With r²SCAN, we obtain for As3Al5N7P (P3m1, no. 156) a volume of 14 Å³ per atom.
Calculations on alpha-CW2 (P-3m1) with HSE yield a bulk modulus of 347 GPa.
Calculations on CuAlF6 (P-3, no. 147) with B1WC (remark: doubtful) yield a net moment of 0.1 μB per atom.
With r²SCAN, we obtain for Mg2SiSe4 (Fd-3m, no. 227) a lowest optical phonon at the zone centre (negative if imaginary) of 74.53 cm⁻¹.
With GGA-PBEsol, we obtain for AcAgSeO6 (P312, no. 149) (remark: without LO-TO splitting) a top optical phonon of 670 cm⁻¹.
Calculations on Y4SiO8 (C2/m, no. 12) with MACE-MPA-0 (machine-learned potential) yield a volume of 14 Å³ per atom.
Calculations on tetragonal rutile VO2 with HSE12 yield a largest spin moment on one atom of 0.887 μB.
Calculations on cubic perovskite LiTaO3 with PET-OMat-S (machine-learned potential) yield a shear modulus (Hill average) of 102.6 GPa, a Young's modulus (Hill average) of 262.3 GPa, an elastic constant C11 of 447.1 GPa, an elastic constant C12 of 72.38 GPa, an elastic constant C44 of 66.95 GPa and a Poisson's ratio (Hill average) of 0.278. When LiTaO3 (R3c) is measured, the Young's modulus is 200 GPa (approximate value). When LiTaO3 (trigonal, R3c) is measured, the shear modulus is 92.02 GPa (298 K, Hill average of single-crystal elastic constants) and the Poisson's ratio is 0.207 (298 K, Hill average of single-crystal elastic constants).